DFT results

magnesium mercury telluride MgHgTe2 [R3m, No. 160], phosphorus-on-tellurium substitution by the study of a defect (r2SCAN+rVV10, against HSE06's band edges) → defect formation energy (DFE) with EF at the center of the band gap, under defect-favoring growth conditions 0.83 eV, defect formation energy at mid-gap on the lowest-energy site under the most favorable growth conditions 0.83 eV
anti-Ruddlesden–Popper Ca4Bi2O, silver-on-calcium substitution by the study of a defect (r2SCAN+rVV10, against HSE06's band edges) → defect formation energy (DFE) with EF at the center of the band gap, under defect-favoring growth conditions 0.72 eV, defect formation energy at mid-gap on the lowest-energy site under the most favorable growth conditions 0.72 eV
monoclinic Ga2O3, palladium-on-gallium substitution by the study of a defect (r2SCAN, against HSE06's band edges) → defect formation energy (DFE) with EF at the center of the band gap, under defect-favoring growth conditions 0.71 eV
Ag3InGa2Se6 [I-4], interstitial Co by the study of a defect (r2SCAN+rVV10, against HSE06's band edges) → defect formation energy (DFE) with EF at the center of the band gap, under defect-favoring growth conditions 1.47 eV, interstitial E_f at EF = Eg/2 (elemental chemical potential) 1.44 eV